{"formula": "Al4PN2Sb", "sg": "P-4m2, no. 115", "xc": "MACE-MPA-0 (machine-learned potential)", "ΔHf [eV per atom]": -0.68}
{"formula": "intermetallic Y4CuAg3Sn2", "sg": "Cm, no. 8", "xc": "SevenNet-0 (machine-learned potential)", "V/N [Å³ per atom]": 23.3}
{"formula": "intermetallic VAgZn2", "sg": "P4/mmm, no. 123", "xc": "DFT (PBEsol)", "ΘD (elastic) [K]": 334.9}
{"formula": "calcium hafnium nitride CaHfN2", "sg": "R-3m, no. 166", "xc": "DD-RSH-CAM+SOC", "theoretical energy gap [eV]": 1.60}
{"formula": "InGa3P3Sb", "sg": "P3m1", "case": "+0.8% biaxial strain in the (11-20) plane", "xc": "DFT (PBEsol)", "remark": "without LO-TO splitting", "top zone-centre optical mode [1/cm]": 355}
{"formula": "potassium sodium hafnium telluride K2Na2HfTe4", "sg": "C222, no. 21", "xc": "DFT (PBEsol)", "V/N [Å³ per atom]": 40.5}
{"formula": "Cu2SiO3", "sg": "Cmc21, no. 36", "case": "-0.8% biaxial strain in the (100) plane", "xc": "HSE06+D3(BJ)", "wavenumber of the lowest-lying optical phonon at the Brillouin zone centre (negative if imaginary) [1/cm]": 56.26}
{"formula": "B2NP", "sg": "R3m, no. 160", "xc": "PBE0", "theoretical min. direct gap [eV]": 3.115}